Simulation summary

half-Heusler MgNiBi (space group F-43m) was studied in r2SCAN meta-GGA, where its frequency of the lowest Γ-point optical mode (negative values denote imaginary frequencies) equals 154.7 cm⁻¹.